Calculated properties

Q: What does r²SCAN give for BaSr4Ni in C2/c, #15?
A: The elongation of the equilibrium crystal habit is 1.17, the particle flatness (Wulff model) is 1.01, the surface area fraction of the dominant form on the equilibrium crystal shape is 20 %, the average surface energy γ_avg of the Wulff particle is 0.41 J/m², the E_f of a 5 nm nanoparticle is 0.187 eV atom⁻¹ and the ECS sphericity is 0.94.

Task: estimate the r²SCAN result for CeHf7O16 in P-1.
Answer: elongation of the equilibrium crystal habit 1.06, particle flatness (Wulff model) 1.08, surface area fraction of the dominant form on the equilibrium crystal shape 26 %, average surface energy γ_avg of the Wulff particle 1.26 J/m², E_f of a 5 nm nanoparticle -3.632 eV atom⁻¹ and ECS sphericity 0.89

Q: What does r2SCAN+rVV10 give for HgSnAs2 in I-42d, #122?
A: The elongation of the equilibrium crystal habit is 1.03, the particle flatness (Wulff model) is 1, the surface area fraction of the dominant form on the equilibrium crystal shape is 42 %, the average surface energy γ_avg of the Wulff particle is 0.57 J/m², the E_f of a 5 nm nanoparticle is 0.091 eV atom⁻¹ and the ECS sphericity is 0.96.

Q: What does r²SCAN give for rossite (CaV2O6·4H2O)?
A: The elongation of the equilibrium crystal habit is 1.2, the particle flatness (Wulff model) is 1.01, the surface area fraction of the dominant form on the equilibrium crystal shape is 20 %, the average surface energy γ_avg of the Wulff particle is 0.34 J/m², the E_f of a 5 nm nanoparticle is -1.772 eV atom⁻¹ and the ECS sphericity is 0.90.

Task: estimate the r²SCAN result for Ti3C in Immm, #71.
Answer: elongation of the equilibrium crystal habit 1.07, particle flatness (Wulff model) 1.1, surface area fraction of the dominant form on the equilibrium crystal shape 29 %, average surface energy γ_avg of the Wulff particle 2.06 J/m², E_f of a 5 nm nanoparticle -0.238 eV atom⁻¹ and ECS sphericity 0.91

Q: What does r2SCAN+rVV10 give for Li7Be4Mo9Si14N36 in Cm, #8?
A: The elongation of the equilibrium crystal habit is 1.01, the particle flatness (Wulff model) is 4.12, the surface area fraction of the dominant form on the equilibrium crystal shape is 69 %, the average surface energy γ_avg of the Wulff particle is 1.41 J/m², the E_f of a 5 nm nanoparticle is -1.017 eV atom⁻¹ and the ECS sphericity is 0.66.

Q: What does r²SCAN give for CsGdF4 in Pmma, #51?
A: The elongation of the equilibrium crystal habit is 1.36, the particle flatness (Wulff model) is 1.38, the surface area fraction of the dominant form on the equilibrium crystal shape is 35 %, the average surface energy γ_avg of the Wulff particle is 0.32 J/m², the E_f of a 5 nm nanoparticle is -3.849 eV atom⁻¹ and the ECS sphericity is 0.86.

Task: estimate the r²SCAN result for lutetium oxyhydroxide in Pmn2_1, #31.
Answer: elongation of the equilibrium crystal habit 1.08, particle flatness (Wulff model) 1.64, surface area fraction of the dominant form on the equilibrium crystal shape 30 % and average surface energy γ_avg of the Wulff particle 1.03 J/m²

Q: What does r²SCAN give for Ba2ZnO3 in C2/c, #15?
A: The elongation of the equilibrium crystal habit is 1.21, the particle flatness (Wulff model) is 1.01, the surface area fraction of the dominant form on the equilibrium crystal shape is 21 %, the average surface energy γ_avg of the Wulff particle is 0.71 J/m², the E_f of a 5 nm nanoparticle is -2.356 eV atom⁻¹ and the ECS sphericity is 0.92.

Q: What does r²SCAN give for Sc4AlN3 in P6_3/mmc, #194?
A: The elongation of the equilibrium crystal habit is 1.37, the particle flatness (Wulff model) is 1, the surface area fraction of the dominant form on the equilibrium crystal shape is 57 %, the average surface energy γ_avg of the Wulff particle is 1.65 J/m², the E_f of a 5 nm nanoparticle is -1.545 eV atom⁻¹ and the ECS sphericity is 0.91.

Task: estimate the r²SCAN result for Hf8HgZn2C6Bi in P2_1/m, #11.
Answer: elongation of the equilibrium crystal habit 1.19, particle flatness (Wulff model) 3.74, surface area fraction of the dominant form on the equilibrium crystal shape 67 %, average surface energy γ_avg of the Wulff particle 0.94 J/m², E_f of a 5 nm nanoparticle -0.648 eV atom⁻¹ and ECS sphericity 0.65

Task: estimate the r²SCAN result for MgZr2N3 in Pnma, #62.
Answer: elongation of the equilibrium crystal habit 1.01, particle flatness (Wulff model) 1.02, average surface energy γ_avg of the Wulff particle 1.44 J/m², E_f of a 5 nm nanoparticle -1.587 eV atom⁻¹ and ECS sphericity 0.82

Q: What does r²SCAN give for Ag6MgF12 in R-3, #148?
A: The elongation of the equilibrium crystal habit is 1.3, the particle flatness (Wulff model) is 1, the surface area fraction of the dominant form on the equilibrium crystal shape is 41 %, the average surface energy γ_avg of the Wulff particle is 0.33 J/m², the E_f of a 5 nm nanoparticle is -1.630 eV atom⁻¹ and the ECS sphericity is 0.92.

Task: estimate the r2SCAN+rVV10 result for NaBi3Se5 in C2/m, #12.
Answer: elongation of the equilibrium crystal habit 1.24, particle flatness (Wulff model) 1.05, surface area fraction of the dominant form on the equilibrium crystal shape 17 %, average surface energy γ_avg of the Wulff particle 0.45 J/m², E_f of a 5 nm nanoparticle -0.508 eV atom⁻¹ and ECS sphericity 0.92

Task: estimate the r²SCAN result for RbHf4N5 in R-3m, #166.
Answer: elongation of the equilibrium crystal habit 1, particle flatness (Wulff model) 3.72, surface area fraction of the dominant form on the equilibrium crystal shape 65 %, average surface energy γ_avg of the Wulff particle 0.90 J/m², E_f of a 5 nm nanoparticle -1.550 eV atom⁻¹ and ECS sphericity 0.68

Q: What does r²SCAN give for Ra2OsO6 in P-3m1, #164?
A: The elongation of the equilibrium crystal habit is 1, the particle flatness (Wulff model) is 1.51, the surface area fraction of the dominant form on the equilibrium crystal shape is 44 %, the average surface energy γ_avg of the Wulff particle is 0.51 J/m², the E_f of a 5 nm nanoparticle is -1.993 eV atom⁻¹ and the ECS sphericity is 0.89.

Task: estimate the r2SCAN+rVV10 result for Ta28HgTe4Se4 in I4/mmm, #139.
Answer: elongation of the equilibrium crystal habit 1, particle flatness (Wulff model) 6.62, surface area fraction of the dominant form on the equilibrium crystal shape 77 %, average surface energy γ_avg of the Wulff particle 0.63 J/m², E_f of a 5 nm nanoparticle -0.083 eV atom⁻¹ and ECS sphericity 0.54

Q: What does r2SCAN+rVV10 give for In17N12 in P-4m2, #115?
A: The elongation of the equilibrium crystal habit is 1, the particle flatness (Wulff model) is 2.29, the surface area fraction of the dominant form on the equilibrium crystal shape is 56 %, the average surface energy γ_avg of the Wulff particle is 0.95 J/m², the E_f of a 5 nm nanoparticle is 0.068 eV atom⁻¹ and the ECS sphericity is 0.78.